Formula & Space group & Case & Theory & Remark & Result \\
\hline
beta-Si3N4 & - & C_i, charge +4 & r2SCAN & such values missed their lab check & initial-state N 1s core-level binding energy shift relative to the pristine crystal for an atom 1.3 Å from the defect center 4.42 eV; mean initial-state N 1s binding energy shift of 2 atoms at 1.4 Å from the defect centre, relative to the pristine crystal 5.01 eV; mean initial-state Si 2p binding energy shift of 2 atoms at 2.2 Å from the defect centre, relative to the pristine crystal 3.01 eV; mean initial-state Si 2p binding energy shift of 2 atoms at 2.6 Å from the defect centre, relative to the pristine crystal 2.51 eV; mean initial-state Si 2p binding energy shift of 2 atoms at 2.8 Å from the defect centre, relative to the pristine crystal 2.36 eV; mean initial-state N 1s binding energy shift of 2 atoms at 2.8 Å from the defect centre, relative to the pristine crystal 2.24 eV \\
wurtzite GaN & P63mc & B on Ga's site next to interstitial F, charge -1 & r2SCAN & such values missed their lab check & initial-state N 1s core-level binding energy shift relative to the pristine crystal for an atom 1.7 Å from the defect center -2.06 eV; mean initial-state N 1s binding energy shift of 3 atoms at 2.7 Å from the defect centre, relative to the pristine crystal -0.23 eV; mean initial-state N 1s binding energy shift of 3 atoms at 3.9 Å from the defect centre, relative to the pristine crystal -1.12 eV \\
sinoite (Si2N2O) & - & O_N–Vac_N center, charge -2 & r2SCAN & such values missed their lab check & initial-state N 1s core-level binding energy shift relative to the pristine crystal for an atom 3.1 Å from the defect center -1.84 eV; initial-state O 1s core-level binding energy shift relative to the pristine crystal for an atom 3.1 Å from the defect center -1.33 eV; initial-state N 1s core-level binding energy shift relative to the pristine crystal for an atom 3.5 Å from the defect center -1.39 eV; initial-state O 1s core-level binding energy shift relative to the pristine crystal for an atom 3.6 Å from the defect center -1.21 eV \\
AlN & - & C_N–Ge_Al center, charge 0 & r2SCAN & such values missed their lab check & mean initial-state N 1s binding energy shift of 3 atoms at 2.4 Å from the defect centre, relative to the pristine crystal 0.66 eV; initial-state N 1s core-level binding energy shift relative to the pristine crystal for an atom 3.0 Å from the defect center -0.08 eV; mean initial-state N 1s binding energy shift of 2 atoms at 3.3 Å from the defect centre, relative to the pristine crystal -0.11 eV; initial-state N 1s core-level binding energy shift relative to the pristine crystal for an atom 3.7 Å from the defect center -0.16 eV \\